Calculated properties

We ran DFT-r2SCAN on (100) cleavage through a layer of substitutional La on Cu sites in cubic Cu (No. 225) (3.92 La atoms/nm² (1 per 4 primitive surface cells), charge-neutral supercell, cleaved between atomic layers 1.79 Å apart) (remark: not checked against measurements) and found that its change in the rigid work of separation per La atom (from the pure crystal's) is -1.49 eV, its peak traction (in rigid separation) is 16.0 GPa and its relative change in the peak traction (from the pure crystal's) is -31.9 %.